DFT results

Mo on a BAs(110) substrate was studied in r2SCAN, where its specific interface energy γ_i equals 1.84 J/m2. Within r2SCAN, NbC on InAs(110) is found to have a specific interface energy γ_i of 1.01 J/m2. TiAl2 on a 6H-SiC(000-1) substrate was studied in r2SCAN, where its specific interface energy γ_i equals 1.59 J/m2. Within r2SCAN, NbZn3 on AlGaAs2(001) is found to have a specific interface energy γ_i of 1.08 J/m2. Within r2SCAN, IrTe2 on a Si(110) substrate is found to have a specific interface energy γ_i of 0.21 J/m2. Within r2SCAN, Mo2C on a ZnS(001) substrate is found to have a specific interface energy γ_i of 1.41 J/m2. Within r2SCAN, HfSi on Si(111), with segregated Ba is found to have a specific interface energy γ_i of 1.26 J/m2. Pt on a β-Ga2O3(100) substrate was studied in r2SCAN, where its specific interface energy γ_i equals 2.19 J/m2. CoSi2 on an O-terminated diamond(110) substrate was studied in r2SCAN, where its specific interface energy γ_i equals -1.38 J/m2. Within r2SCAN, TiIr3 on an AlGaN2(10-10) substrate is found to have a specific interface energy γ_i of 1.91 J/m2. Within r2SCAN, Tm on CdZnTe2(110) is found to have a specific interface energy γ_i of -2.08 J/m2. Within r2SCAN, HfIr3 on an InAlAs2(110) substrate is found to have a specific interface energy γ_i of 0.62 J/m2. Ni3Si on GaAs(001) was studied in r2SCAN, where its specific interface energy γ_i equals 1.15 J/m2. Within r2SCAN, ScSi on a Ge(111) substrate is found to have a specific interface energy γ_i of 0.19 J/m2. Within r2SCAN, Ti on In2AsP(110) is found to have a specific interface energy γ_i of -1.66 J/m2. Within r2SCAN, LaZn on a ZnO(10-10) substrate is found to have a specific interface energy γ_i of -2.19 J/m2. Rh2Sn on a Ge(111) substrate was studied in r2SCAN, where its specific interface energy γ_i equals 0.09 J/m2. Within r2SCAN, LaRh2 on a Ge(110) substrate is found to have a specific interface energy γ_i of -0.32 J/m2. CoGa3 on a ZnO(0001) substrate was studied in r2SCAN, where its specific interface energy γ_i equals 0.93 J/m2. MgAu on GaAs(001) was studied in r2SCAN, where its specific interface energy γ_i equals 0.78 J/m2. Ir on a GaP(100) substrate was studied in r2SCAN, where its specific interface energy γ_i equals 0.84 J/m2. Within r2SCAN, ScNi5 on SiGe(110) is found to have a specific interface energy γ_i of -0.60 J/m2. Ni2In on an InP(100) substrate was studied in r2SCAN, where its specific interface energy γ_i equals 0.28 J/m2. Ti2AlC on a GaSb(110) substrate was studied in r2SCAN, where its specific interface energy γ_i equals -0.04 J/m2. Within r2SCAN, ZrPd3 on a N-terminated diamond(100) substrate is found to have a specific interface energy γ_i of 3.49 J/m2. Within r2SCAN, TiNi2Ga on Ge(001) is found to have a specific interface energy γ_i of 0.82 J/m2. Within r2SCAN, V2B3 on a SiGe(110) substrate is found to have a specific interface energy γ_i of 1.52 J/m2. Within r2SCAN, Ni2Ge on AlGaAs2(110) is found to have a specific interface energy γ_i of 1.00 J/m2. Within r2SCAN, Nb3Sb on a 4H-SiC(000-1) substrate is found to have a specific interface energy γ_i of 1.58 J/m2. ZrGe on a GaAs(100) substrate was studied in r2SCAN, where its specific interface energy γ_i equals 0.46 J/m2. YSe on a BeTe(110) substrate was studied in r2SCAN, where its specific interface energy γ_i equals -0.51 J/m2. Within r2SCAN, Pt on an AlAs(110) substrate is found to have a specific interface energy γ_i of -1.78 J/m2.